{"formula": "(Mg, Nb) co-doped monoclinic Hf0.5Zr0.5O2 (P21/c) with 6.25% Mg and 12.5% Nb on the cation sites", "case": "stress-free, one quasi-random Hf13Zr13Nb4Mg2O64 cell", "xc": "DFT-r2SCAN", "remark": "not checked against measurements", "mean optical permittivity": 4.82}
{"formula": "clean (-111)-oriented monoclinic HfO2 surface", "case": "C atom (in C3H9Si; bonded to 3 H and Si; one of 3 alike) of the adsorbed product of the step SiMe3(NMe2) → SiMe3* + NMe2*, coverage 0.76 per nm²", "xc": "PBEsol ΔSCF on r2SCAN+rVV10 geometries", "remark": "not checked against measurements; the product may have lower forms", "core-level C 1s binding-energy shift (relative to C bonded to 3 H and Si in gaseous SiMe3(NMe2)) [eV]": -0.24}
{"formula": "second transition state in the aqueous cleavage of the Si-O bond of Si(OH)2-O in the ring Si(OH)2O(SiH2O) (a cluster model of strained SiO2) by HF2⁻ with NH4⁺", "case": "3 further explicit waters, etchant at 1 mol/L, its parts already together, associative path; at this point: Si-O breaks and H transfer", "xc": "B3LYP-D4/C-PCM", "Si-O distance (bond to the leaving group) [Å]": 2.121, "magnitude of the imaginary frequency [cm-1]": 243}
{"formula": "amorphous SiBCN with 8% H (modelled as Si28B24N54C8H10)", "case": "reaction B-N + CH3OH → B-OCH3 + H-N of one molecule with one B-N bond, at one 1.46 Å bond picked for a low transition state, with the attacked B bonded to 2 N and 1 C, and the leaving N to 1 B and 2 Si at angles of 109° and 114° to the bond", "xc": "r2SCAN on r2SCAN+rVV10 geometries", "remark": "barely checked against measurements; the glass is a bond-switching model; this glass's gap and easiest reactions may be those of defects; probably about 0.2 eV too low, to judge by coupled cluster on molecules; the attacked bond doesn't fully break", "transition-state energy (relative to the free gas and the empty glass) [eV]": 0.46, "activation barrier (from the molecule's lowest state beside the bond) [eV]": 0.73}
{"formula": "the reaction Hf(NH3)I* → Hf(NH2)(HI)* on Hf/N-terminated HfN(100)", "xc": "harmonic transition-state theory on optB88-vdW//rev-vdW-DF2", "remark": "the same calculation in rev-vdW-DF2 missed its lab check on barriers; probably too high; only an estimate, as no saddle converged; a reactant or product has no intact minimum", "log10 of the forward rate constant in s⁻¹ (200 °C)": 4.7, "log10 of the forward rate constant in s⁻¹ (300 °C)": 6.1, "log10 of the forward rate constant in s⁻¹ (400 °C)": 7.1}
{"formula": "a-Ga-Zn-O (cation ratio Ga:Zn = 1:2)", "case": "O atom (bonded to 1 Ga and 3 Zn; 2.99 Å from the defect) at an O vacancy (charge 0; the missing O was bonded to 1 Ga and 3 Zn; nearest metals Zn at 1.5 Å, Ga at 1.7 Å, Zn at 2.2 Å, Zn at 2.2 Å and Zn at 3.3 Å)", "xc": "HSE06 on r2SCAN geometries", "remark": "such values missed their lab check; a learned potential made the glass; the sign means little, as η is near 1", "quadrupole coupling C_Q of ¹⁷O [MHz]": 1.65}
{"formula": "rutile (TiO2)", "case": "Fe-on-Ti substitution (Fe(Ti)), net spin 5 μB at charge -1 and 4 μB at charge -2", "xc": "DD-r2SCAN + one-dimensional multiphonon theory with HSE06 coupling", "remark": "depends on the cell's size; from an extrapolated curve; such values missed their lab check badly, and real capture can be far faster", "direct multiphonon capture cross-section at 300 K (electron capture at charge -1) [cm²]": 4.9e-15}
{"formula": "O-covered W(110) (0.50 ML, threefold sites, 2×1)", "case": "surface W atom (bonded to 2 O and 10 W, and to N of the adsorbate; 1.0 Å below the adsorbate-free surface's top heavy atom) beside the adsorbed product of the step Hf(NMe2)4 → Hf(NMe2)3* + NMe2*, coverage 0.88 per nm²", "xc": "r2SCAN ΔSCF on r2SCAN+rVV10 geometries", "remark": "its lab check passed, but had no case like this; the product may have lower forms", "core-level W 4f7/2 binding energy (from the Fermi level, calibrated to one measured line) [eV]": 31.90, "core-level W 4f7/2 binding-energy shift (relative to the substrate's own line) [eV]": 0.51, "initial-state part of the W 4f7/2 shift (relative to the substrate's own line) [eV]": 0.57, "final-state (screening) part of the W 4f7/2 shift (relative to the substrate's own line) [eV]": -0.06}
{"formula": "amorphous In2O3", "case": "O atom (bonded to 3 In; 3.85 Å from the defect) at an O vacancy holding one H (charge -1; as H on metal; the missing O was bonded to 3 In; nearest metals In at 1.7 Å, In at 1.9 Å, In at 2.2 Å, In at 3.3 Å and In at 3.7 Å)", "xc": "DFT-r2SCAN", "remark": "not checked against measurements; a learned potential made the glass; the structure isn't a minimum in HSE06; it may ionize in a larger cell; metals trap two of the electrons, and in HSE06 such forms are almost never as stable as charge +1; without the cell's charged background, about 0.2 eV higher per unit of positive charge; with the core hole its sign may differ", "initial-state O 1s binding-energy shift (relative to its element's mean in the defect-free film) [eV]": -0.55, "initial-state O 1s binding-energy shift (relative to the same atom without the defect) [eV]": -0.10}
{"formula": "aqueous [VO(H3SiO4)(H2O)4]⁺", "case": "octahedral, doublet, ligand bound by 1 O, protonated at O ×3; ligand, in any protonation state: silicate", "xc": "ωB97M-V/SMD//B3LYP-D4 with 12 explicit outer waters", "total intrinsic atomic orbital charge on the outer waters [e]": 0.56}
{"formula": "amorphous phase of Y2O3", "case": "reaction Y-O + NH3 → Y-NH2 + H-O of one molecule with one Y-O bond, at one 2.21 Å bond picked as typical, with the attacked Y bonded to 6 O, and the leaving O to 4 Y at angles of 94°, 106° and 132° to the bond, in the product", "xc": "r2SCAN+rVV10", "remark": "a learned potential made the glass; other bonds change too; the attacked bond doesn't fully break", "Bader charge of the attacked Y [e]": 2.19, "Bader charge of the leaving O [e]": -1.40, "Bader charge of the molecule's N [e]": -1.49, "Bader charge of the transferred H [e]": 0.59}
{"formula": "zinc-blende InP", "sg": "F-43m", "case": "Se-on-P substitution (Se(P)), in its lowest form at each charge", "xc": "DD-r2SCAN", "relaxation volume (charge +1, Fermi level at the valence band top) [Å³]": 8.5, "relaxation volume (charge +1, Fermi level at the conduction band bottom) [Å³]": 22.6, "slope of the formation energy with tensile biaxial strain in the (001) plane (charge +1, Fermi level at the valence band top) [meV/%]": -34, "slope of the formation energy with tensile strain under uniaxial stress along [110] (charge +1, Fermi level at the valence band top) [meV/%]": -17}
{"formula": "gas-phase reaction WF3I3 + HI → WF2I4 + HF", "xc": "transition-state theory with Eckart tunneling on ωB97M-V//ωB97X-D3(BJ)", "remark": "this method missed its lab check on rates", "log10 of the reaction probability per collision (100 °C, high-pressure limit)": -16.1, "log10 of the reaction probability per collision (200 °C, high-pressure limit)": -13.8, "log10 of the reaction probability per collision (300 °C, high-pressure limit)": -12.2, "log10 of the reaction probability per collision (400 °C, high-pressure limit)": -11.1}
{"formula": "Ta(CH3)3(NH3)Cl2* dissociation into Ta(CH3)3Cl2* + NH3* on the nitrogen-terminated (10-11) surface of ε-TaN", "xc": "harmonic transition-state theory on RPBE//rev-vdW-DF2", "log10 of the forward rate constant in s⁻¹ (200 °C)": 12.1, "log10 of the forward rate constant in s⁻¹ (300 °C)": 12.6, "log10 of the forward rate constant in s⁻¹ (400 °C)": 13.0, "log10 of the backward rate constant in s⁻¹ (300 °C, per site at unit coverages)": 0.2}
{"formula": "surface step CH2CHC* + O* → CHCHC* + OH* on the (111) face of platinum", "xc": "rev-vdW-DF2", "remark": "not checked against measurements", "reaction energy (each species adsorbed separately) [eV]": 0.40}
{"formula": "clean Ge(100)-p(2×2) with buckled dimers", "case": "band of the antisymmetric C-H stretch of CH3 bonded to Si (6 modes per cell) at the reacting site after the step SiMe3(NMe2) → SiMe3* + NMe2*, 1.3 nm² cell", "xc": "rev-vdW-DF2", "remark": "the product may have lower forms", "mean length of the stretching bonds [Å]": 1.104}
{"formula": "monoclinic ZrO2", "sg": "P21/c", "case": "Sb on Zr's site, net spin 1 μB at charge 0 and 0 μB at charge -1", "xc": "DFT-HSE06", "remark": "one charge is never the lowest (negative U)", "transition level above valence band (0/-1) [eV]": 2.79, "transition level below conduction band (0/-1) [eV]": 2.50}
{"formula": "hexagonal GaN", "case": "Ag-on-Ga substitution (Ag(Ga)), charge 0, spin 1, about Cs symmetry, nucleus: Ga with 4 N at 1.94 to 1.95 Å, 1.94 Å from the atom with the most spin, mean of 2 alike, the higher in axial coupling's size of 2 such", "xc": "DD-PBE0 on HSE06 geometries", "remark": "the isotropic part lacks core polarization", "isotropic ⁶⁹Ga hyperfine coupling a [MHz]": -27.8, "axial ⁶⁹Ga hyperfine coupling b (A∥ = a + 2b) [MHz]": 1.02}
{"formula": "amorphous indium gallium zinc oxide with an atomic ratio of In:Ga:Zn = 1:1:4", "case": "Ga atom (neighbours O at 1.82, 1.84 and 1.88 Å; nearest metal Zn at 2.64 Å; 2.6 Å from the defect) with the most spin in its sphere at an O vacancy holding one H (charge 0; as H on metal; the missing O was bonded to 2 Ga and 2 Zn; nearest metals Ga at 1.8 Å, Zn at 1.8 Å, Zn at 2.5 Å, Ga at 2.6 Å and Zn at 3.3 Å)", "xc": "HSE06 on r2SCAN geometries", "remark": "a learned potential made the glass; it may ionize in a larger cell; this form is never the stable one in HSE06", "net s spin on the atom (in its PAW sphere) [electrons]": 0.080, "net p spin on the atom (in its PAW sphere) [electrons]": 0.096, "net d spin on the atom (in its PAW sphere) [electrons]": 0.018}
{"formula": "hydrogen-free a-SiOC containing 9 at.% carbon (Si42C10O64 cell)", "case": "reaction Si-O + H2S → Si-SH + H-O of one molecule with one Si-O bond, at one 1.66 Å bond picked as typical, with the attacked Si bonded to 3 O and 1 C, and the leaving O to 2 Si at an angle of 129° to the bond", "xc": "transition-state theory on r2SCAN+rVV10", "remark": "not checked against measurements; the glass is a bond-switching model; rough, as the saddle's unstable mode wasn't resolved; a higher saddle may lie on the way; no tunnelling or back reaction", "log10 of the prefactor in s⁻¹ (including the zero-point term, 25 °C)": 9.2, "log10 of the rate constant in s⁻¹ (once the molecule is beside the bond, 400 °C)": -11.3, "log10 of the rate per bond in s⁻¹ (in equilibrium with the gas at 1 bar, 400 °C)": -14.7, "log10 of the prefactor in s⁻¹ (including the zero-point term, 400 °C)": 9.8, "log10 of the rate constant in s⁻¹ (once the molecule is beside the bond, 900 °C)": -2.1, "log10 of the rate per bond in s⁻¹ (in equilibrium with the gas at 1 bar, 900 °C)": -6.5}
{"formula": "clean Ir(111) single-crystal surface", "case": "ordered monolayer of the alcohol C10H5F17O (R-OH → RO* + ½ H2, R = 1H,1H,2H,2H-perfluorodecyl), 2.24 molecules per nm², 1 per cell", "xc": "r2SCAN+rVV10 on rev-vdW-DF2 geometries", "remark": "not checked against measurements", "work function of the uncoated surface [eV]": 5.64}
{"formula": "amorphous In-Ga-Zn oxide (In:Ga:Zn = 2:1:3)", "case": "Zn atom (bonded to 4 O; 2.02 Å from the defect) at an O vacancy (charge +2; the missing O was bonded to 1 Ga and 2 Zn; nearest metals Zn at 2.0 Å, Ga at 2.4 Å, Zn at 2.7 Å, Zn at 2.8 Å and Ga at 3.3 Å)", "xc": "DFT-r2SCAN", "remark": "such values missed their lab check; a learned potential made the glass; includes a lasting rearrangement of the glass", "quadrupole coupling C_Q of ⁶⁷Zn [MHz]": 26.5, "field-gradient asymmetry η": 0.36}
{"formula": "bare α-Al2O3(1-102)", "case": "ordered monolayer of the carboxylic acid C19H38O2 (R-COOH → RCOO* + H*, R = octadecyl, H* on a surface anion), 4.11 molecules per nm², 1 per cell", "xc": "BEEF-vdW on rev-vdW-DF2 geometries", "remark": "this kind of calculation missed its lab check; such changes were mostly too negative", "change in work function on coating (the step in the vacuum level, with no band bending) [eV]": -1.29}
{"formula": "non-crystalline SiO2 with Si-CH3 groups at 4.1 per nm²", "case": "one impact of a neutral 25 eV Kr atom, incident along the normal, aimed at a point 0.1 Å from the highest Si atom, on a line that passes 1.28 Å from H 1.7 Å above the top and 1.40 Å from C 0.8 Å above the top, slab at 0 K, depths below the host's highest atom, negative above it", "xc": "r2SCAN molecular dynamics", "remark": "one trajectory, not a mean; a learned potential made the glass", "distance from the projectile to its nearest atom (at 50.8 fs) [Å]": 1.80, "distance from the projectile to its nearest atom (at 82.3 fs) [Å]": 2.44, "distance from the projectile to its nearest atom (at 163.6 fs) [Å]": 2.61, "distance from the projectile to its nearest atom (at 199.9 fs) [Å]": 2.75, "distance from the projectile to its nearest atom (at 234.9 fs) [Å]": 3.03, "distance from the projectile to its nearest atom (at 302.2 fs) [Å]": 3.32}
{"formula": "the transition state in the aqueous oxidation of the Si-Si bond of SiH(OSiH3)2-SiH3 (a cluster model of silicon's native oxide) by H2O2 with HF", "case": "3 further explicit waters, etchant at 1 mol/L, its parts already together, one-step oxidation; at this point: 2 Si-O bonds form, Si-Si breaks, O-O breaks and 4 H transfers", "xc": "B3LYP-D4/C-PCM", "Si-Si distance (bond to the leaving group) [Å]": 2.437, "magnitude of the imaginary frequency [cm-1]": 478, "Si-O distance (forming bond) [Å]": 1.773, "angle between the forming bond and the bond to the leaving group [degrees]": 75}
{"formula": "zinc-blende GaAs", "case": "complex formed by a Ga monovacancy and a Te-on-As substitution (V(Ga)–Te(As)), charge -1, spin 1/2, about Cs symmetry, nucleus: As with 4 Ga at 2.45 to 2.48 Å, 4.06 Å from the atom with the most spin, mean of 2 alike", "xc": "r2SCAN on HSE06 geometries", "remark": "sensitive to the k-mesh; the isotropic part lacks core polarization; in a test radical the isotropic part was over 25% off the all-electron value", "isotropic ⁷⁵As hyperfine coupling a [MHz]": 24.9, "axial ⁷⁵As hyperfine coupling b (A∥ = a + 2b) [MHz]": 18.8}
{"formula": "the aqueous equilibrium [TaO(C3H2O4)(OH)2(H2O)]⁻ ⇌ [TaO(C3H2O4)(OH)3]²⁻ + H⁺", "case": "ligand, in any protonation state: malonate", "xc": "PBE0-D3(BJ)/SMD//B3LYP-D4 with 12 explicit outer waters", "remark": "the same calculation in ωB97M-V/SMD missed its lab check; the method's mean absolute error on like measurements is 2.2 log units", "pKa at 25 °C": 5.2}
{"formula": "β-Si3N4(0001) slab with 6.0 NH2 and 6.0 NH surface sites per nm²", "case": "reaction N-Ta(NMe2)4* + N2H4 → N-Ta(NMe2)3(NHNH2)* + HNMe2 (co-reactant's ligand exchange; following N-H* + Ta(NMe2)5 → N-Ta(NMe2)4* + HNMe2; the grafted Ta is bonded to one NH of the surface), 1.50 nm² cell", "xc": "r2SCAN+rVV10", "remark": "charges from the smooth valence density", "Bader charge of the reacting Ta atom at the transition state [e]": 2.63, "Bader charge of the reacting H atom at the transition state [e]": 0.48}
{"formula": "AlN(10-10) with one NH2 on each surface Al atom and one H on each surface N atom", "case": "Si atom (in C4H13N2Si; bonded to H and 2 N, and to N of the surface) of the adsorbed product of the step N-H* + SiH(NMe2)3 → N-SiH(NMe2)2* + HNMe2, coverage 1.08 per nm²", "xc": "HSE06 ΔSCF on r2SCAN+rVV10 geometries", "remark": "its lab check passed, but had no case like this; the product may have lower forms", "core-level Si 2p3/2 binding energy (from the vacuum level of the adsorbate-free surface, calibrated to one measured line) [eV]": 105.09}
{"formula": "wurtzite GaN with Li on 4.17% of the cation sites and Hf on 8.33% of the cation sites", "case": "stress-free, one quasi-random Ga42Hf4Li2N48 cell, uniform polarization reversal through the layered hexagonal structure", "xc": "r2SCAN+rVV10", "mean travel of the anions relative to the cations [Å]": 1.264, "effective charge of an anion over its travel [e]": -2.97}
{"formula": "amorphous phase of Al2SiO5", "case": "reaction Al-O + NH3 → Al-NH2 + H-O of one molecule with one Al-O bond, lowest found in a search over such bonds", "xc": "r2SCAN+rVV10", "remark": "barely checked against measurements; a learned potential made the glass; probably about 0.2 eV too low, to judge by coupled cluster on molecules; the search is unsure in glasses with a metal; the attacked bond doesn't fully break", "transition-state energy (relative to the free gas and the empty glass) [eV]": -0.39}
{"formula": "Rh(CH2CHCH2)(CO)2* → Rh(CO)2* + CH2CHCH2* on Al/Rh-terminated RhAl(110) with 15.8 Rh/nm² preadsorbed", "case": "1.01 nm² cell", "xc": "harmonic transition-state theory on rev-vdW-DF2", "remark": "this method missed its lab check on clean surfaces' barriers; it may split as it lands; the saddle is mainly another motion than the bond's breaking; may be too fast, as any rise to the separated fragments isn't counted", "log10 of the forward rate constant in s⁻¹ (200 °C)": -0.7, "log10 of the forward rate constant in s⁻¹ (300 °C)": 1.6, "log10 of the forward rate constant in s⁻¹ (400 °C)": 3.3}